| compound | symmetry | case | method | remark | result |
|---|---|---|---|---|---|
| Si(100)-(2×1), with one H on each dimer atom | - | reaction SiHCl3 → SiHCl2* + Cl* (opening one of the surface's Si-Si bonds), 1.18 nm² cell, gas at 10 Pa | transition-state theory on rev-vdW-DF2//r²SCAN+rVV10 | this method missed its lab check on sticking probabilities; a lower path may exist; with estimated vibrations | log10 of the rate constant of the reaction from the adsorbed state in s⁻¹ (250 °C) -9.5 |
| gas-phase reaction ZnH(NEtMe) → ZnH(NHMe) + C2H4 | - | - | ωB97M-V//PBE0-D3(BJ) | not checked against measurements | reaction enthalpy at 298 K 81.4 kJ/mol; Gibbs energy of reaction at 298 K and 1 bar 32 kJ/mol; Gibbs energy of reaction at 500 K and 1 bar -1 kJ/mol; Gibbs energy of reaction at 700 K and 1 bar -34 kJ/mol |
| gallium antimonide (GaSb) | F-43m, cubic | phosphorus on an antimony site at an antiphase domain boundary lying on (110), defect charge of 0 | PBEsol on rescaled r²SCAN geometries (VASP) | not checked against measurements | segregation energy (on the site nearest the fault plane, negative if bound) 0.131 eV; segregation energy (on the lowest site near the fault, negative if bound) -0.010 eV |
| aqueous-phase reaction in which HO2⁻ oxidizes the Ge-Ge bond of the germanium model cluster Ge(GeH3)3-GeH3 | - | 3 extra explicit H2O, [etchant] = 1 M, multistep oxidation pathway | ωB97M-V/SMD//B3LYP-D4 | this method missed its lab check | electronic energy of the reactant complex relative to the separated reactants -30.0 kJ/mol; electronic energy of the intermediate relative to the separated reactants (with the bond broken and nothing in its place) 2.8 kJ/mol; electronic energy of the second transition state relative to the separated reactants (Ge-O forms and O-O breaks) 59.9 kJ/mol; electronic energy of the product complex relative to the separated reactants -361.9 kJ/mol |
| hexagonal lanthana | P-3m1, trigonal | erbium substituting for lanthanum (Er(La)) | r²SCAN | - | unpaired electrons outside 4f shells (charge +2) 0.0; unpaired electrons outside 4f shells (charge 0) 0.0; unpaired electrons outside 4f shells (charge -1) 1 |
| gaseous In(NMe2)2 | - | name: bis(dimethylamido)indium | B2GP-PLYP-D3(BJ)//ωB97X-D3(BJ) | not checked against measurements; a ground state's spin is unsure | adiabatic ionization energy 6.33 eV |
| seventh transition state in the aqueous cleavage of the Si-N bond of Si(NH2)3-NHSi(CH3)3 (a cluster model of SiCN) by H3PO4 | - | 3 further explicit waters, etchant at 1 mol/L, associative path; at this point: H transfer | ωB97M-V/SMD//B3LYP-D4 | - | Si-N Wiberg bond order (bond to the leaving group) 0.57; intrinsic atomic orbital charge on the central Si 1.71 e; intrinsic atomic orbital charge on the leaving N -0.99 e |
| gas-phase reaction WOCl4(AsH3) → WOCl4 + AsH3 | - | - | ωB97M-V//PBE0-D3(BJ) in PySCF | this method missed its lab check | bond dissociation enthalpy at 298 K 34.8 kJ/mol |
| otherwise H-terminated Si(110) | - | reaction GeH4(g) → GeH3* + H* (dissociative adsorption; GeH3 goes to the Si atom and H to the Ge atom) at two bonded surface atoms (bare Si and bare Ge), 1.25 nm² supercell | transition-state theory on HSE06-D3(BJ)//r²SCAN+rVV10 with a CCSD(T) cluster correction | r2SCAN+rVV10 missed its lab check on barriers; a lower path may exist; one fragment hasn't reached its own site | log10 of the rate of crossing the barrier in s⁻¹ (from the gas at 1 Torr, per free site, 400 °C) 0.4; log10 of the rate of crossing the barrier in s⁻¹ (from the gas at 1 Torr, per free site, 600 °C) 1.1; log10 of the rate of crossing the barrier in s⁻¹ (from the gas at 1 Torr, per free site, 800 °C) 1.6; log10 of the rate of crossing the barrier in s⁻¹ (from the gas at 1 Torr, per free site, 1000 °C) 2.0; log10 of the rate constant of crossing the barrier in s⁻¹ (from the adsorbed state, 400 °C) 7.7; log10 of the rate constant of crossing the barrier in s⁻¹ (from the adsorbed state, 600 °C) 8.8 |
| diffusion of the Al self-interstitial along the coincidence interface of Al3Sc(111) with N-terminated TiN(111) | - | periodic interface cell with 1:4 surface cells, 0° between the lattices, TiN strain -3.4% × -3.4% | r²SCAN | this method missed its lab check; an idealized interface | migration barrier (along [10-1]) 0.13 eV; migration barrier (along [-12-1]) 0.13 eV; migration barrier in the easiest direction minus the bulk's 0.05 eV; migration barrier in the easiest direction minus the bulk's, plus the segregation energy -0.54 eV |
| amorphous In-Ga-Zn oxide (In:Ga:Zn = 3:1:2) | - | In atom (bonded to 5 O; 3.62 Å from the defect) at an O vacancy (charge +2; the missing O was bonded to 4 In; nearest metals In at 2.0 Å, In at 2.3 Å, In at 2.4 Å, In at 2.4 Å and Ga at 3.3 Å) | LAK on r²SCAN geometries | such values missed their lab check, which had only other elements; a learned potential made the glass; includes a lasting rearrangement of the glass | quadrupole coupling C_Q of ¹¹⁵In -83 MHz |
| reaction Rh(C2H4)2(Cp)* → Rh(C2H4)2* + (Cp)* on Rh(111) | - | - | harmonic transition-state theory on RPBE//rev-vdW-DF2 | the path may rise further; only an estimate, as no saddle converged | log10 of the backward rate constant in s⁻¹ (300 °C, per site at unit coverages) -1.7; log10 of the reaction probability per collision from the gas (300 °C) -10.3 |
| MoOBr2 adsorbed on the (110) facet of Mo5Si3 with Si as the terminating layer | - | - | r²SCAN+rVV10//rev-vdW-DF2 | the same calculation in rev-vdW-DF2 missed its lab check | adsorption energy (negative if bound) -4.46 eV; formation energy (against Mo(s), HBr(g), H2O(g) and H2(g)) -3.67 eV |
| isolated neutral F–I diatomic system | - | ΔE = E_pair − ΣE_atom, lowest electronic state identified | scalar-relativistic CCSD(T) | not checked against measurements | interaction energy (1.1 Å apart) 43.52 eV; interaction energy (1.2 Å apart) 24.17 eV; interaction energy (1.3 Å apart) 12.49 eV; interaction energy (1.4 Å apart) 5.503 eV; interaction energy (1.5 Å apart) 1.389 eV; interaction energy (1.6 Å apart) -0.958 eV |
| polar orthorhombic (Pca21) ZrO2 with Y on 6.25% of the cation sites and compensating vacancies on 1.56% of the O sites | - | (001) film, biaxial strain ε = +2%, one quasi-random cation arrangement in a Zr30Y2O63 cell | r²SCAN+rVV10 | - | density 5.779 g/cm³; effective polar phonon frequency 279 cm-1 |
| one Y atom on free-standing graphene with a divacancy whose 4 rim atoms are replaced by N and O in turn | - | - | RPBE on r²SCAN+rVV10 geometries | not checked against measurements; leaving the opening costs more | barrier to pass through the sheet from where it lands 2.04 eV |
| adsorbed HCl on a fluorinated wz-ZnO (10-10) surface carrying 11.9 F atoms per nm² | - | undissociated, 0.75 molecules/nm² | r²SCAN+rVV10 | the surface is metastable, as it has a lower form; at best metastable, as a reacted form is lower in r2SCAN+rVV10 | deformation energy of the surface 0.21 eV; deformation energy of the adsorbate 0.02 eV; interaction energy of the deformed adsorbate and surface -0.69 eV; nonlocal dispersion term of the adsorption energy -0.17 eV; zero-point energy change on adsorption 0.06 eV; highest harmonic wavenumber of the adsorbate 2448 cm-1 |
| HF adsorbed on Pt(111), with a quarter layer of O in fcc hollows (2×2) | - | coverage 0.94 per nm², intact | rev-vdW-DF2 | not checked against measurements | adsorption energy (negative if bound) -0.23 eV |
| methylated amorphous SiO2 with 2.8 × 10¹⁴ Si-CH3/cm² and 1.4 × 10¹⁴ OH/cm² (SiOCH model) | - | reaction O-H* + AlCl3 → O-AlCl2* + HCl, surface cell area 1.45 nm² | r²SCAN+rVV10 | not checked against measurements; one patch of a glass that a learned potential made; the slab may have a lower form | reaction energy (from the separated reactants to the adsorbed products) -0.80 eV; reaction energy (from the separated reactants to the separated products) -0.26 eV; desorption energy of the gaseous product 0.54 eV |
| gas-phase reaction WF6 + Si(CH3)(OSiH3)3 → W(CH3)F5 + SiF(OSiH3)3 | - | second reactant: a molecular model of a methyl; surface modeled: a low-k organosilicate | PW6B95-D3(BJ)//ωB97X-D3(BJ) | not checked against measurements | activation enthalpy at 298 K (from separated reactants, singlet path) 202.3 kJ/mol |
| CH3CH(CH3)NH adsorbate on the Al/Ni-terminated NiAl(110) facet | - | - | rev-vdW-DF2 | - | shortest bond from adsorbate N to surface Al 1.93 Å; shortest bond from adsorbate N to surface Ni 2.05 Å; longest C-C bond length within the adsorbate 1.53 Å; C-N bond length within the adsorbate 1.49 Å |
| substitutional Ti at a site 4.2 Å below the Ru(0001) surface | - | - | rev-vdW-DF2 | this method missed its lab check on pure metals | substitution energy (Ti taken from solid Ti, Ru returned to solid Ru) -0.97 eV |
| Mg-In compound Mg3In | P6_3/mmc, hexagonal | crystal structure from r2SCAN | HSE06 + Boltzmann transport with a constant mean free path | the same calculation in r2SCAN missed its lab check; the mean Hall coefficient's sign depends on the scattering that is assumed | ordinary weak-field Hall coefficient at 295 K (negative if electron-like) (field along a) -1.01 ×10⁻¹⁰ m³/C; ordinary weak-field Hall coefficient at 295 K (negative if electron-like) (field along c) -3.27 ×10⁻¹⁰ m³/C; ordinary weak-field Hall coefficient at 295 K (negative if electron-like) (averaged over directions) -1.76 ×10⁻¹⁰ m³/C |
| gas-phase dissociative electron attachment e⁻ + HfCl3(dmp) → HfCl3 + dmp⁻ | - | dmp: 3-dimethylaminopropyl | PBE0-D3(BJ)//ωB97X-D3(BJ) | not checked against measurements | thermochemical threshold energy at 0 K 4.14 eV |
| gaseous OsS2 | - | name: osmium disulfide | r²SCAN-D4//ωB97X-D3(BJ) | - | electronic energy of the quintet relative to the triplet 0.48 eV |
| gas-phase dissociative ionization e⁻ + Hf(SiH3)(OMe)3 → Hf(SiH3)(OMe)2 + OCH3⁺ (rearranged) + 2 e⁻ | - | - | ωB97M-V//ωB97X-D3(BJ) | not checked against measurements | thermochemical threshold energy at 0 K 12.60 eV |
| stack of α-In2Se3 (fourfold side down), α-In2Se3 (fourfold side up) and α-In2Se3 (fourfold side down) (bottom to top) in AbBcA BcAaB AbBcA stacking | - | atomic planes listed from the bottom, A/B/C for anions and a/b/c for cations | HSE06-D3(BJ) on r²SCAN+rVV10 geometries | not checked against measurements | electrostatic potential step (vacuum above minus below) -1398.8 mV; out-of-plane 2D polarization (positive upward) -12.385 pC/m |
| the Σ29 (423)[11-2] symmetric tilt grain boundary in diamond-cubic C | - | - | r²SCAN | not checked against measurements | work of separation to the crystal's plain, relaxed faces 7.67 J/m²; work of cleaving the perfect crystal on the boundary's planes 11.83 J/m² |
| Hf0.5Zr0.5O2 (Pca2₁) | - | Hf16Zr16O64 SQS (one configuration), (111) film strained biaxially by +3%, collective polarization reversal, anions crossing the cation planes, Pbcm-mediated | GGA-PBEsol | the same calculation in r2SCAN+rVV10 missed its lab check; real films switch at far lower fields | intrinsic coercive field from the path's steepest slope (forward) 16.6 MV/cm; intrinsic coercive field from the path's steepest slope (backward) 16.6 MV/cm |
| Hf6CoBi2 | P-62m | r2SCAN structure | r²SCAN + SOC + Boltzmann transport with a constant relaxation time | the same calculation in r2SCAN missed its lab check on Hall coefficients for a constant mean free path; so anisotropic that a polycrystal's value can lie far from the mean | ordinary weak-field Hall coefficient at 295 K (negative if electron-like) (field along a) -2.10 ×10⁻¹⁰ m³/C; ordinary weak-field Hall coefficient at 295 K (negative if electron-like) (field along c) 39.4 ×10⁻¹⁰ m³/C; ordinary weak-field Hall coefficient at 295 K (negative if electron-like) (averaged over directions) 11.7 ×10⁻¹⁰ m³/C |
| SiH3OC(CH3)(CHC(CH3)(O)) adsorbed on the silicon-terminated (011) surface of IrSi (indexed with b < a < c) | - | - | detailed balance with unit sticking on r²SCAN+rVV10//rev-vdW-DF2 | the same calculation in rev-vdW-DF2 missed its lab check on binding energies; a lower, chelated state may have been missed | log10 of the desorption rate constant in s⁻¹ (200 °C) -3.9; log10 of the desorption rate constant in s⁻¹ (300 °C) 0.2; log10 of the desorption rate constant in s⁻¹ (400 °C) 3.0 |
| amorphous Al2O3 with 7.2 OH per nm² | - | reaction O-[C3H7Cl2Si]* + MoO2Cl2 → O-MoOCl2(O[C3H7Cl2Si])* at a full inhibitor layer of trichloro(propyl)silane (bound by Si(nPr)Cl3 + H* → SiC3H7Cl2* + HCl; 2.7 per nm²), 1.11 nm² cell | optB88-vdW//r²SCAN+rVV10 | not checked against measurements; an unconfirmed saddle; one patch of a glass that a learned potential made; the slab has a lower form | transition-state energy (relative to the separated reactants) 0.23 eV; activation barrier (from the adsorbed state) 1.10 eV |